- product complex of the gas-phase abstraction Cu(iPr-amd) + O → Cu(CH3CH(CH2)NC(CH3)NCH(CH3)CH3) + OH, triplet; iPr-amd: N,N'-diisopropylacetamidinate: ωB97X-D3(BJ) entropy minus the summed entropies of the isolated reactants, all at 1 bar and 298 K -98.7 J/(mol K), length of the extra copper-oxygen bond connecting the two reaction partners 1.78 Å, bond order (Mayer) of the additional Cu···O bonding interaction between the reactants 1.06, net Hirshfeld charge on the first reactant moiety 0.50 e, excess of spin-up over spin-down electrons on the first reactant's atoms 1.85
- aqueous Ge-Si scission with HF2⁻ as the etching species (GeH2(SiH3)-SiH3 cluster for SiGe), 1 further explicit water, etchant at 1 mol/L, direct path with no adduct: PBE0-D3(BJ)/SMD//B3LYP-D4 (remark: this method missed its lab check; with so few waters the separated reactants lie too high, so the etchant seems too reactive) G_rel of the reactant complex (RC) at 25 °C, with the infinitely separated reactants set to zero 34.4 kJ mol⁻¹, Gibbs energy of the transition state relative to the separated reactants (Si-F forms, Ge-F forms, Ge-Si breaks and H transfer, 25 °C) 162.5 kJ/mol, G_rel of the product complex (25 °C, reference: infinitely separated reactants) 45.2 kJ mol⁻¹